First-principles data

Compound; Symmetry; System; Theory; Remark; Result; observed
rhombohedral TaAu3SeTe3; R3m, rhombohedral; -; r²SCAN; -; hole effective mass mh* harmonically averaged over directions 0.313 m0; -
ScHfTi2Sb2; I4mm; -; MS0; -; calculated band gap 0.00 eV; -
tetragonal GaZn2AuGd; I-4m2, tetragonal; -; HSE; without LO-TO splitting; highest-frequency Γ mode without LO–TO splitting 234 cm⁻¹; -
rhombohedral Al4CuCo; R-3m, rhombohedral; -; MACE-MPA-0 (machine-learned potential); -; formation enthalpy -0.26 eV per atom; -
tetragonal Cu2MgGeTe4; I-42m, tetragonal; -; optPBE-vdW; -; "VRH shear modulus G 17.77 GPa; Young's modulus (Voigt–Reuss–Hill average) 46.87 GPa; C11 58.94 GPa; C12 36.47 GPa; C13 35.36 GPa; C33 56.04 GPa"; -
Hf2N2S; P-3m1; +1.5% uniaxial strain along [0001]; HSE; -; calculated minimum vertical band gap 2.856 eV; -
tetragonal In2TaTi3; P4/mmm, tetragonal; -; MACE-MPA-0 (machine-learned potential); -; "VRH shear modulus G 36.65 GPa; Young's modulus (Voigt–Reuss–Hill average) 98.81 GPa; C11 133.2 GPa; C12 111.9 GPa; C13 92.85 GPa; C33 121.2 GPa"; -
tetragonal CaKP; P4/nmm, tetragonal; -; PBEsol+D3(BJ); -; atomic volume 28.8 A^3/atom; -
TiSi5C6; P3m1; -; GGA-PBEsol; -; formation enthalpy -0.20 eV per atom; -
orthorhombic Al2In3P3As2; Imm2, orthorhombic; (001)-plane biaxial strain: +2%; PET-MAD-S 1.6 (machine-learned potential); -; lowest optical phonon frequency at Γ (imaginary shown as negative) 50.26 cm⁻¹; -
Hg2SeS; P-4m2; -; Stillinger-Weber (force field); -; formation energy referenced to the F-43m phases of HgSe and HgS 3.658 meV per atom; -
tetragonal AlGaSc2N4; P4/mmm, tetragonal; -; PET-MAD-S 1.6 (machine-learned potential); -; "VRH shear modulus G 164.6 GPa; Young's modulus (Voigt–Reuss–Hill average) 392.5 GPa; C11 473.1 GPa; C12 51.40 GPa; C13 126.1 GPa; C33 363.8 GPa"; -
hexagonal TiSi2C3; P63mc, hexagonal; -; r²SCAN; -; formation enthalpy -0.27 eV per atom; -
tetragonal ZnCd2SeTe2; I-4m2, tetragonal; [001]–[100] shear strain: +3.6%; rev-vdW-DF2; without LO-TO splitting; highest-frequency Γ mode without LO–TO splitting 171 cm⁻¹; -
tetragonal SbVO4; I41/amd, tetragonal; -; PBEsol+DMFT; -; "highest long-lived on-site d-electron moment in the paramagnetic (PM) phase 0.000 μB; largest instantaneous d-electron local moment 1.490 μB"; -
tetragonal PdNiCo2Zr8; P422, tetragonal; -; GGA-PBEsol; -; bulk modulus K 132 GPa; -
rhombohedral gallium antimonide; R-3m, rhombohedral; -2% uniaxial strain parallel to [0001]; r²SCAN; -; "E_strained − E_unstrained 3.730 meV per atom; uniaxial stress (tension positive) -2.055 GPa"; -
cubic CuBa4; Pm-3m, cubic; fixed Ba4Pt cell; GGA-PBEsol; -; lowest optical phonon frequency at Γ (imaginary shown as negative) 38.17 cm⁻¹; -
orthorhombic tricopper silicide; Cmmm, orthorhombic; -; GGA-PBEsol; -; bulk resistivity at room temperature 6.8 μΩ-cm; Cu3Si (phase not stated): resistivity 53 μΩ cm (film, 293 K)
SrCaLa2Au; P4/mmm; -; GGA-PBEsol; -; atomic volume 39.7 A^3/atom; -
rhombohedral FeAuO2; R-3m, rhombohedral; -; r²SCAN; without LO-TO splitting; highest-frequency Γ mode without LO–TO splitting 625 cm⁻¹; -
Mg3ZnO4; P4/mmm; -4.5% uniaxial strain along [100], other dimensions held; HSE; -; calculated minimum vertical band gap 5.566 eV; -
orthorhombic HfZn2O4; Imma, orthorhombic; -; BLYP; -; atomic volume 12.6 A^3/atom; -
cubic Al2In6O; Fm-3m, cubic; -; HSE03; -; electronic density of states near the Fermi level (within about 0.2 eV) 0.409 states/eV per atom; -